Computed values

(100)-oriented Fe₂Ni surface in Pnma, No. 62, 10.0 Å thick film by BLYP → magnetic moment 2.02 μB/atom
(010)-oriented As₃Fe₂Ti₄ surface in Amm2, No. 38, 5.5 Å thick film by DFT-r2SCAN (remark: doubtful) → magnetic moment 0.41 μB/atom
MnPt₂Zr, (100) surface slab, approx. thickness 8 Å, Co instead of the outermost Mn by DFT-HSE06 → magnetic moment 0.79 μB/atom
BiMnSe₃ in P2₁/m, No. 11 by DFT-PBEsol → magnetic moment 0.59 μB/atom
BaRuV2O8 in P-3m1, (10-10) surface, 14.3 Å film by r²SCAN+D3(BJ)-ATM → magnetic moment 0.20 μB/atom
S₈SnVW₂ in Imm2, No. 44 by r²SCAN-L → magnetic moment 0.10 μB/atom
(001)-oriented Ag₂Gd surface in I4/mmm, No. 139, 13.9 Å thick film by DFT-PBEsol → magnetic moment 2.41 μB/atom
Co4NiCu in P3m1, (11-20) surface, 3.7 Å film by DFT-HSE06 (remark: doubtful: the run may have ended in a false, metastable or unconverged electronic or spin state) → magnetic moment 1.54 μB/atom
(112̄0)-oriented CuNi₂Ru surface in R3m, No. 160, 7.7 Å thick film by BLYP (remark: doubtful) → magnetic moment 0.41 μB/atom
Cl₆Mg₂Mn in C2/m, No. 12, two-dimensional structure, 2-layer by HISS → magnetic moment 0.56 μB/atom
(001)-oriented Ir₂MnNi₆ surface in P1̄, No. 2, 10.8 Å thick film by DFT-r2SCAN (remark: not the ground state) → magnetic moment 1.01 μB/atom
Ge₂Pd₃SiTi₃, (101̄0) surface slab, ~11 Å thick, indexed on the ordered crystal's axes, outermost Ge replaced by Pt by DFT-PBEsol → magnetic moment 0.05 μB/atom